GGA-PBEsol gives UFeGa (space group P6̄2m, #189) (under uniaxial strain of +1.6% in the [0001] direction) a density of states within about 0.2 eV of the Fermi level of 1.685 states/eV per atom, a spin polarisation near the Fermi level of 29.59 %, a largest spin moment on one atom of 0.737 μB, an energy relative to the unstrained cell of 1.954 meV/atom and a uniaxial stress, positive in tension of 2.127 GPa.
SOGGA predicts that Sc₄AgGa₂In (space group R3̄m, #166) has a density of states within about 0.2 eV of the Fermi level of 0.831 states/eV per atom.
AM05 predicts that Ti4AlC2Te (space group P-6m2) has a density of states within about 0.2 eV of the Fermi level of 0.316 states/eV per atom.
HISS predicts that A15 V3Ge (space group Pm-3n) (+1.8% shear strain between [110] and [001]) has a density of states within about 0.2 eV of the Fermi level of 0.755 states/eV per atom, an energy relative to the unstrained cell of 0.383 meV/atom and a shear stress of 0.724 GPa.
r2SCAN+rVV10 gives Mo₃Co₂NiSi₃ (space group P3m1, #156) (+2% strain along the [11̄00] axis, no transverse cell relaxation) a density of states within about 0.2 eV of the Fermi level of 0.528 states/eV per atom, an energy relative to the unstrained cell of 4.291 meV/atom and a uniaxial stress, positive in tension of 4.848 GPa.
GFN1-xTB (tight binding) gives titanium monosulfide (space group P6̄m2, #187) (under biaxial strain of +2.4% in the (112̄0) plane) a density of states within about 0.2 eV of the Fermi level of 2.357 states/eV per atom, a mean Fermi velocity of 0.581 10⁵ m/s and a mean in-plane stress, positive in tension of 4.124 GPa.
r2SCAN meta-GGA predicts that RuZn₇ (space group Fm3̄m, #225) has a density of states within about 0.2 eV of the Fermi level of 0.464 states/eV per atom.
DFT-LDA predicts that FeIr₄In₃ (space group P4/mmm, #123) has a density of states within about 0.2 eV of the Fermi level of 0.545 states/eV per atom, a spin polarisation near the Fermi level of -19.62 %, a largest spin moment on one atom of 3.080 μB, a magnetocrystalline anisotropy (positive for an easy axis) of 0.581 meV/atom, a magnetocrystalline anisotropy per volume (positive for an easy axis) of 6.064 MJ/m³ and an orbital moment of the most magnetic element of 0.126 μB.
vdW-DF2 gives Fe2Co (space group P-3m1) a density of states within about 0.2 eV of the Fermi level of 0.599 states/eV per atom, a mean Fermi velocity of 4.338 10⁵ m/s, a spin polarisation near the Fermi level of -51.67 % and a largest spin moment on one atom of 2.545 μB.
optB88-vdW predicts that BaIrGa₆ (space group P4/mmm, #123) has a density of states within about 0.2 eV of the Fermi level of 0.369 states/eV per atom.
vdW-DF2 gives dimanganese boride (space group I4/mcm, #140) (under biaxial strain of +1.5% in the (001) plane) a density of states within about 0.2 eV of the Fermi level of 0.981 states/eV per atom, an energy relative to the unstrained cell of 5.979 meV/atom and a mean in-plane stress, positive in tension of 7.007 GPa.
MS2 predicts that VTiTaC₃ (space group Imm2, #44) has a density of states within about 0.2 eV of the Fermi level of 0.372 states/eV per atom.
GGA-PBEsol gives TaCo (space group P4/nmm) (remark: doubtful: it relaxed to a cell whose proportions differ from the given one's by over 8%) a density of states within about 0.2 eV of the Fermi level of 1.219 states/eV per atom, a mean Fermi velocity of 2.634 10⁵ m/s, a spin polarisation near the Fermi level of -13.09 % and a largest spin moment on one atom of 0.157 μB.
r2SCAN meta-GGA predicts that Co3Pt2Ni3 (space group R-3m) has a density of states within about 0.2 eV of the Fermi level of 0.857 states/eV per atom, a spin polarisation near the Fermi level of -68.00 % and a largest spin moment on one atom of 2.177 μB.
r2SCAN meta-GGA gives BaPbNCl (space group Pmm2, #25) a density of states within about 0.2 eV of the Fermi level of 0.252 states/eV per atom and a mean Fermi velocity of 3.633 10⁵ m/s.
rSCAN predicts that MnCo₂Ga₃ (space group P4/mmm, #123) (under 4 GPa pressure) has a density of states within about 0.2 eV of the Fermi level of 0.353 states/eV per atom, a spin polarisation near the Fermi level of -5.31 % and a largest spin moment on one atom of 2.748 μB.
HSE06 hybrid DFT gives Au₃Cu (space group I4/mmm, #139) a density of states within about 0.2 eV of the Fermi level of 0.213 states/eV per atom, a mean Fermi velocity of 14.17 10⁵ m/s, a shear modulus (Hill average) of 24.70 GPa, a Young's modulus (Hill average) of 70.05 GPa, an energy relative to the Pm-3m structure of 5.33 meV/atom and a Poisson's ratio (Hill average) of 0.418.
rSCAN gives NbRuCo₄ (space group F4̄3m, #216) (under biaxial strain of +1.5% in the (111) plane) a density of states within about 0.2 eV of the Fermi level of 0.795 states/eV per atom, a spin polarisation near the Fermi level of -35.51 % and a largest spin moment on one atom of 1.870 μB.
AM05 gives Sc3Sb2Te (space group P-3m1) a density of states within about 0.2 eV of the Fermi level of 0.387 states/eV per atom.
GGA-PBEsol predicts that L12 VRh₃ (under biaxial strain of +1.6% in the (001) plane) (remark: doubtful: the average over energy may be far from the value at the Fermi level itself, and can even change the other way) has a density of states within about 0.2 eV of the Fermi level of 0.616 states/eV per atom.
WC gives Cd₄SnS₃Se₂ (space group I4/mmm, #139) (under 1 GPa pressure) a density of states within about 0.2 eV of the Fermi level of 0.127 states/eV per atom.
HSEsol gives Nb4PbC2 (space group R-3m) (on the lattice of Nb4GaC2) a density of states within about 0.2 eV of the Fermi level of 0.454 states/eV per atom.
AM05 predicts that YHg2Ga2 (space group I4/mmm) has a density of states within about 0.2 eV of the Fermi level of 0.238 states/eV per atom.
GGA-PBEsol predicts that Ag₃In₂Sn₂ (space group I4mm, #107) (under biaxial strain of -1% in the (001) plane) has a density of states within about 0.2 eV of the Fermi level of 0.316 states/eV per atom, an energy relative to the unstrained cell of 0.139 meV/atom and a mean in-plane stress, positive in tension of -0.159 GPa.